Computed values

compound; system; method; result
fourth transition state in the aqueous cleavage of the Si-Si bond of SiF3-Si(SiH3)(GeH3)2 (a cluster model of SiGe) by F⁻; "3 further explicit waters, etchant at 1 mol/L, associative path; at this point: H transfer"; B3LYP-D4/C-PCM; "Si(central)–Si(leaving) bond length 4.789 Å; magnitude of the imaginary frequency ν‡ 289 cm⁻¹"
second transition state in the aqueous cleavage of the Si-Si bond of SiF3-Si(GeH3)3 (a cluster model of SiGe) by OH⁻; "3 further explicit waters, etchant at 1 mol/L, associative path; at this point: Si-O forms"; B3LYP-D4/C-PCM; "Si(central)–Si(leaving) bond length 2.389 Å; magnitude of the imaginary frequency ν‡ 67 cm⁻¹; bond-forming Si–O distance 2.296 Å; entering group–reaction centre–leaving group angle 81 °"
the first intermediate in the aqueous cleavage of the Si-Si bond of Si(OH)3-SiF3 (a cluster model of silicon) by HF2⁻; "3 further explicit waters, etchant at 1 mol/L, associative path; at this point: adduct"; B3LYP-D4/C-PCM; "Si(central)–Si(leaving) bond length 2.414 Å; internuclear separation R(Si–F) of the new bond 1.748 Å; ∠(new bond, bond to LG) 179 °"
first transition state in the aqueous cleavage of the Si-Si bond of SiHF-Si on an edge of a ten-atom cage cut from silicon and capped with H, as on a (100) face (a cluster model of silicon) by acid hydrolysis with H3O⁺; "3 further explicit waters, etchant at 1 mol/L, associative path; at this point: Si-O forms and 2 H transfers"; B3LYP-D4/C-PCM; "Si(central)–Si(leaving) bond length 2.419 Å; magnitude of the imaginary frequency ν‡ 112 cm⁻¹; bond-forming Si–O distance 1.965 Å; entering group–reaction centre–leaving group angle 87 °"
second intermediate in the aqueous cleavage of the Si-Si bond of SiHF-Si on an edge of a ten-atom cage cut from silicon and capped with H, as on a (100) face (a cluster model of silicon) by HF2⁻ with NH4⁺; "3 further explicit waters, etchant at 1 mol/L, its parts already together, associative path; at this point: with the bond broken and a new group on the center"; B3LYP-D4/C-PCM; Si(central)–Si(leaving) bond length 5.714 Å
the second intermediate in the aqueous cleavage of the Si-Si bond of Si(OH)3-SiH2SiH3 (a cluster model of silicon) by HF; "3 further explicit waters, etchant at 1 mol/L, associative path; at this point: with the bond broken and a new group on the center"; B3LYP-D4/C-PCM; "Si(central)–Si(leaving) bond length 4.088 Å; internuclear separation R(Si–F) of the new bond 1.613 Å; ∠(new bond, bond to LG) 150 °"
second transition state in the aqueous cleavage of the Si-Si bond of SiH(OH)2-SiH3 (a cluster model of silicon) by HF with H3O⁺; "3 further explicit waters, etchant at 1 mol/L, its parts already together, associative path; at this point: Si-Si breaks"; B3LYP-D4/C-PCM; "Si(central)–Si(leaving) bond length 3.244 Å; magnitude of the imaginary frequency ν‡ 127 cm⁻¹"